DFT results

At the ωB97X-D3(BJ) level, gaseous Si(OMe)3(dmae) (name: (2-dimethylaminoethoxy)trimethoxysilane) shows a Hirshfeld charge on the Si atom of 0.54 e, a Hirshfeld charge on each methoxo ligand of -0.14 e and a Hirshfeld charge on the 2-dimethylaminoethoxo ligand of -0.10 e.